When rhombohedral CrMo4 [#166] is calculated with AM05, the theoretical band gap is 0.00 eV.